First-principles data

S3 Se1 Te1 Zn5 [#160] ((0001) in-plane biaxial strain of -3.6%) was studied in DFT-LDA, where its volume equals 20 A^3/atom.
α-boron [#166] ((101̄0) in-plane biaxial strain of -2.4%) was studied in DFT-LDA, where its calculated Eg (direct) equals 1.691 eV. As measured, B (amorphous) has a smallest direct gap of 1.38 eV (film, from spectral dependence of imaginary permittivity, optical constants).
Within GGA-PBE, O8 Si3 Ti1 [#71] is found to have a calculated band gap of 1.8 eV.
Mg4 O8 Si1 W1 [#156] was studied in MS2, where its DOS within ~0.4 eV of EF equals 0.416 states/eV per atom.
PtSn4 [Ccce] was studied in r²SCAN, where its DOS within ~0.2 eV of EF equals 0.298 states/eV per atom.
Within DFT-LDA, Mn2 Re1 Sn1 [#225] (remark: doubtful) is found to have an E_f of 0.3 eV/atom.
Within PBE+D3(BJ), ordered SnS₁.₂₅Se₀.₇₅ [#156] ((0001) in-plane biaxial strain of -1.5%) is found to have a volume of 23 A^3/atom.
Within GGA-PBEsol, Ag1 Co1 F6 K2 [#225] (+1% (001) biaxial strain, out-of-plane dimension fixed) (remark: doubtful: the cells may differ in a second way, such as a distortion that only some of them made, so their differences needn't come from the stated change) is found to have a magnetic moment per atom of 0.3 μ_B/atom.
Within MACE-MPA-0 (machine-learned potential), O13 Pb4 Sn2 Ta2 [#44] is found to have an E_f of -2.1 eV/atom.
Within PW91, a sheet of AuInS2 (on the lattice of AuInSe2) (remark: doubtful) is found to have an E_vac − EF of 4.8 eV.
Within r²SCAN, indium monosulfide [#221] is found to have a DOS within ~0.2 eV of EF of 0.235 states/eV per atom, a mean magnitude of the group velocity on the Fermi surface of 11.24 10⁵ m/s and a ΔE (vs. I4/mcm phase) of 342.9 meV per atom.
ordered Ge₀.₇₅Si₀.₂₅O₂ [#12] (-2.4% [001] uniaxial strain) was studied in rev-vdW-DF2, where its conduction-band effective mass equals 0.29 m_e.
ordered AlAs₀.₅Sb₀.₅ [#115] was studied in GGA-PBE, where its volume equals 27 A^3/atom.
Within GGA-PBE, C2 In1 Nb1 [#186] is found to have a conduction-band effective mass of 0.47 m_e.
Ge1 Se1 Sn1 Te1 [#99] was studied in GGA-PBE, where its E_f equals -0.2 eV/atom.
An ultrathin sheet of Hf1 Se8 Sn2 Zr1 (uniaxial ε = -1.2% along the shortest lattice translation) was studied in GGA-PBEsol (remark: doubtful), where its strain energy per atom equals 1.323 meV per atom.